DFT results

Task: estimate the a learned potential, on a structure that the potential relaxed and DFT didn't result for Mg3IrH6 (C2/m, #12).
Answer: MLIP-relaxed volume (no DFT relaxation) 9.85 Å^3/atom, MLIP formation energy (MLIP-relaxed structure, no DFT relaxation) -0.230 eV atom⁻¹ and machine-learned force field energy above the hull of competing phases (MLFF-optimised geometry, not optimised by DFT) 116 meV/atom

Q: What does a learned potential, on a structure that the potential relaxed and DFT didn't give for HfTiNb4 (P-3m1, #164)?
A: The MLIP-relaxed volume (no DFT relaxation) is 18.39 Å^3/atom, the MLIP formation energy (MLIP-relaxed structure, no DFT relaxation) is 0.046 eV atom⁻¹ and the machine-learned force field energy above the hull of competing phases (MLFF-optimised geometry, not optimised by DFT) is 46 meV/atom.

Q: What does a learned potential, on a structure that the potential relaxed and DFT didn't give for BaPd3Be2 (P6/mmm)?
A: The MLIP-relaxed volume (no DFT relaxation) is 15.96 Å^3/atom, the MLIP formation energy (MLIP-relaxed structure, no DFT relaxation) is -0.572 eV atom⁻¹ and the machine-learned force field energy above the hull of competing phases (MLFF-optimised geometry, not optimised by DFT) is 42 meV/atom.

Q: What does a learned potential, on a structure that the potential relaxed and DFT didn't give for Nb2Be2Al (Fdd2)?
A: The MLIP-relaxed volume (no DFT relaxation) is 13.32 Å^3/atom, the MLIP formation energy (MLIP-relaxed structure, no DFT relaxation) is -0.287 eV atom⁻¹ and the machine-learned force field energy above the hull of competing phases (MLFF-optimised geometry, not optimised by DFT) is 16 meV/atom.

Task: estimate the a learned potential, on a structure that the potential relaxed and DFT didn't result for LaRuSiO (P4/nmm, #129).
Answer: MLIP-relaxed volume (no DFT relaxation) 17.73 Å^3/atom, MLIP formation energy (MLIP-relaxed structure, no DFT relaxation) -1.942 eV atom⁻¹ and machine-learned force field energy above the hull of competing phases (MLFF-optimised geometry, not optimised by DFT) 98 meV/atom

Task: estimate the a learned potential, on a structure that the potential relaxed and DFT didn't result for Ba2MgMoN4 (P21).
Answer: MLIP-relaxed volume (no DFT relaxation) 17.87 Å^3/atom, MLIP formation energy (MLIP-relaxed structure, no DFT relaxation) -0.898 eV atom⁻¹ and machine-learned force field energy above the hull of competing phases (MLFF-optimised geometry, not optimised by DFT) 18 meV/atom

Task: estimate the a learned potential, on a structure that the potential relaxed and DFT didn't result for MoAs (P-6m2, #187).
Answer: MLIP-relaxed volume (no DFT relaxation) 15.94 Å^3/atom, MLIP formation energy (MLIP-relaxed structure, no DFT relaxation) -0.293 eV atom⁻¹ and machine-learned force field energy above the hull of competing phases (MLFF-optimised geometry, not optimised by DFT) 24 meV/atom

Task: estimate the a learned potential, on a structure that the potential relaxed and DFT didn't result for Rb2TlTe6 (I4/mmm, #139).
Answer: MLIP-relaxed volume (no DFT relaxation) 37.64 Å^3/atom, MLIP formation energy (MLIP-relaxed structure, no DFT relaxation) -0.459 eV atom⁻¹ and machine-learned force field energy above the hull of competing phases (MLFF-optimised geometry, not optimised by DFT) 63 meV/atom